Simulation summary

BaPdGa (Pbcm)
functional: r2SCAN
absorption of a small sphere in water (400 to 700 nm): 21 μm²/μm³
absorption of a small sphere in water (700 to 1350 nm): 4.5 μm²/μm³

Ti5B6 (Cmmm)
functional: r2SCAN
absorption of a small sphere in water (400 to 700 nm): 12 μm²/μm³
absorption of a small sphere in water (700 to 1350 nm): 6.6 μm²/μm³

Mg2TiIn4 (I4/mmm)
functional: r2SCAN
absorption of a small sphere in water (400 to 700 nm): 10 μm²/μm³
absorption of a small sphere in water (700 to 1350 nm): 3.6 μm²/μm³

La6Ag2Au (P-3m1)
functional: r2SCAN
absorption of a small sphere in water (400 to 700 nm): 22 μm²/μm³
absorption of a small sphere in water (700 to 1350 nm): 4.7 μm²/μm³

Mg14ZrSn (Amm2)
functional: r2SCAN
absorption of a small sphere in water (400 to 700 nm): 10 μm²/μm³
absorption of a small sphere in water (700 to 1350 nm): 2.5 μm²/μm³

Sc6Sb3As2Se (C2/m)
functional: r2SCAN
absorption of a small sphere in water (400 to 700 nm): 12 μm²/μm³
absorption of a small sphere in water (700 to 1350 nm): 5.6 μm²/μm³

BaGa4 (I4/mmm)
functional: r2SCAN
absorption of a small sphere in water (400 to 700 nm): 11 μm²/μm³
absorption of a small sphere in water (700 to 1350 nm): 4.7 μm²/μm³

YVFe4 (F-43m)
functional: r2SCAN
absorption of a small sphere in water (400 to 700 nm): 15 μm²/μm³
absorption of a small sphere in water (700 to 1350 nm): 3.5 μm²/μm³

La2YFeBi (P4/mmm)
functional: r²SCAN+rVV10
absorption of a small sphere in water (400 to 700 nm): 12 μm²/μm³
absorption of a small sphere in water (700 to 1350 nm): 6.1 μm²/μm³

CaIrGa2Al2 (Pmma)
functional: r2SCAN
absorption of a small sphere in water (400 to 700 nm): 9.3 μm²/μm³
absorption of a small sphere in water (700 to 1350 nm): 5.0 μm²/μm³

Zr2CrCo3 (R-3m)
functional: r2SCAN
absorption of a small sphere in water (400 to 700 nm): 11 μm²/μm³
absorption of a small sphere in water (700 to 1350 nm): 3.6 μm²/μm³

Ti2AsSe6 (C2/m)
functional: r²SCAN+rVV10
absorption of a small sphere in water (400 to 700 nm): 12 μm²/μm³
absorption of a small sphere in water (700 to 1350 nm): 6.2 μm²/μm³

Mg3Pd2AuGa3 (P-62m)
functional: r2SCAN
absorption of a small sphere in water (400 to 700 nm): 19 μm²/μm³
absorption of a small sphere in water (700 to 1350 nm): 2.9 μm²/μm³

ScFe3Rh4 (P4/mmm)
functional: r2SCAN
absorption of a small sphere in water (400 to 700 nm): 9.9 μm²/μm³
absorption of a small sphere in water (700 to 1350 nm): 3.4 μm²/μm³

La2In8Al (P4/mmm)
functional: r2SCAN
absorption of a small sphere in water (400 to 700 nm): 16 μm²/μm³
absorption of a small sphere in water (700 to 1350 nm): 3.0 μm²/μm³

La4RuAg2 (C2/m)
functional: r2SCAN
absorption of a small sphere in water (400 to 700 nm): 19 μm²/μm³
absorption of a small sphere in water (700 to 1350 nm): 5.9 μm²/μm³

Zr3CuAl3Ge2 (P-62m)
functional: r2SCAN
absorption of a small sphere in water (400 to 700 nm): 11 μm²/μm³
absorption of a small sphere in water (700 to 1350 nm): 4.1 μm²/μm³

Y3HfP4 (Cmmm)
functional: r2SCAN
absorption of a small sphere in water (400 to 700 nm): 11 μm²/μm³
absorption of a small sphere in water (700 to 1350 nm): 11 μm²/μm³

YGa2Al (P4/mmm)
functional: r2SCAN
absorption of a small sphere in water (400 to 700 nm): 9.4 μm²/μm³
absorption of a small sphere in water (700 to 1350 nm): 4.3 μm²/μm³

Rh4AgGa5 (P4/mmm)
functional: r2SCAN
absorption of a small sphere in water (400 to 700 nm): 18 μm²/μm³
absorption of a small sphere in water (700 to 1350 nm): 4.6 μm²/μm³

Y6Mg23Sb (Fm-3m)
functional: r2SCAN
absorption of a small sphere in water (400 to 700 nm): 16 μm²/μm³
absorption of a small sphere in water (700 to 1350 nm): 4.4 μm²/μm³

Ca3Zn9In2 (Immm)
functional: r2SCAN
absorption of a small sphere in water (400 to 700 nm): 14 μm²/μm³
absorption of a small sphere in water (700 to 1350 nm): 3.6 μm²/μm³

La6As2P3Te (C2/m)
functional: r²SCAN+rVV10
absorption of a small sphere in water (400 to 700 nm): 9.8 μm²/μm³
absorption of a small sphere in water (700 to 1350 nm): 2.7 μm²/μm³

Sc3SnB (Pm-3m)
functional: r2SCAN
absorption of a small sphere in water (400 to 700 nm): 12 μm²/μm³
absorption of a small sphere in water (700 to 1350 nm): 3.8 μm²/μm³